DFT results

* GaFeLa$_2$O$_6$ (space group P2$_1$/c): r2SCAN+U incompressibility 178 GPa
* In$_7$Ag$_{12}$Ba$_2$ (space group P$\bar{6}$): r2SCAN mean atomic volume 22.5 Å3/atom
* HgRb$_2$Cs$_2$Sb$_2$ (space group R$\bar{3}$m): r2SCAN + SOC spin splitting ΔE$_{VB}$ 0.00 meV, VB spin-splitting coefficient α 0.00 eV Å, spin splitting of the conduction band 0.00 meV, SOC-induced spin-splitting parameter α (conduction band) 0.00 eV Å
* In$_5$CoSc (space group P4/mmm): r2SCAN σ$_{abs}$/V for a small spherical nanoparticle in water at λ = 400–700 nm 11 μm²/μm³, σ$_{abs}$/V for a small spherical nanoparticle in water at λ = 700–1350 nm 4.4 μm²/μm³